With r2SCAN + T-matrix and Boltzmann transport, we obtain for Rh on Zn's site in wurtzite ZnO (P63mc) (neutral, 3 unpaired electrons, 1e20 defects/cm³, averaged over directions) (remark: this method missed its lab check; leaves out scattering by the defect's spin or reorientation) a lattice thermal conductivity κL at 300 K in the mass-only approximation for defect scattering of 43.6 W/m-K and a phonon thermal conductivity at 300 K with defect-induced force-constant changes but no mass difference of 34.2 W/m-K.
With ωB97M-V/SMD//B3LYP-D4, we obtain for the aqueous cleavage of the Ge-N bond of Ge(OH)3-NHGeH3 (a cluster model of germanium oxynitride) by H2O2 (keeping its O-O bond) (3 additional explicit water molecules, 1 M etchant, associative pathway, not the lowest path found) (remark: this method missed its lab check) a Gibbs free energy barrier at 25 °C (largest rise from the reactants or any preceding minimum) of 64.7 kJ/mol.
Calculations on the WSSe/WSSe bilayer (AbA BcB, bottom layer Se-W-S, top layer S-W-Se, both read upward) (ε_biaxial = -2%, registry given bottom first, anions in caps) with HSE06 on r2SCAN+rVV10 geometries (remark: not checked against measurements) yield a VB splitting at K (top two bands) of 56 meV and an avg. ESP at upper-layer atoms minus avg. ESP at lower-layer atoms of -51.5 mV.
With HSE06 ΔSCF on r2SCAN+rVV10 geometries, we obtain for a surface Al atom (bonded to 5 O, and to Cl of the adsorbate; 0.1 Å below the adsorbate-free surface's top heavy atom) beside reacted HCl (split into Cl (on Al) and H (on O)) on clean α-Al2O3(1-102) slab (adsorbate coverage of 0.82 per nm²) (remark: its lab check passed, but had no case like this; its calibration, in a metal, may not carry over; other products may be lower) a BE(Al 2p3/2) relative to E_vac of the surface prior to adsorption (single-line experimental calibration) of 79.16 eV.
With r2SCAN+rVV10, we obtain for a single adatom of Cr at a step of type A (square microfacet) on Co(0001) (remark: functionals disagree on its spin) a step attachment energy at the ascending step edge, relative to the terrace (negative if bound to the step) of -0.619 eV.
With ωB97M-V/SMD//B3LYP-D4, we obtain for the aqueous cleavage of the Si-C bond of Si(OH)2-CH2 in the ring Si(OH)2CH2(SiH2CH2)2 (a cluster model of SiC or SiCO) by HF (3 additional explicit H₂O, etchant at 1 mol L⁻¹, associative reaction path) (remark: this method missed its lab check) a Gibbs free energy of the reactant complex relative to the separated reactants at 25 °C of 23.4 kJ/mol, a ΔG_TS1 vs. isolated reactants (Si–F bond making plus 2 H transfers, T = 25 °C) of 89.2 kJ/mol, a Gibbs free energy of the intermediate (adduct) relative to the separated reactants at 25 °C of 77.1 kJ/mol, a Gibbs energy at 25 °C of the second activated complex (Si–C bond scission and 2 hydrogen transfers) taking the separated reactants as zero of 169.9 kJ/mol and a Gibbs free energy of the product complex relative to the separated reactants at 25 °C of -82.8 kJ/mol.
Calculations on gaseous GaCl(NMe2)2 (name: chlorobis(dimethylamido)gallium) with G0W0@ωB97X-D3(BJ)//ωB97X-D3(BJ) (remark: not checked against measurements) yield a binding energy of occupied level 8, counted from the highest, with levels of like energy grouped of 13.9 eV, a binding energy of occupied level 9, counted from the highest, with levels of like energy grouped of 15.2 eV, a binding energy of occupied level 10, counted from the highest, with levels of like energy grouped of 15.5 eV, a binding energy of occupied level 11, counted from the highest, with levels of like energy grouped of 15.9 eV, a binding energy of occupied level 12, counted from the highest, with levels of like energy grouped of 16.8 eV and a binding energy of occupied level 13, counted from the highest, with levels of like energy grouped of 20.2 eV.
With r2SCAN on r2SCAN+rVV10 geometries, we obtain for a surface Ge atom (bonded to 3 Ge, and to O of the adsorbate; 0.7 Å below the adsorbate-free surface's top heavy atom) beside intact adsorbed H2O on bare Ge(100), with buckled dimers (p(2×2)) (coverage 0.78 per nm²) an initial-state Bader charge of Ge (no core hole) of 0.23 e and a net Bader charge of the core-ionized germanium atom, core-hole charge included of 0.02 e.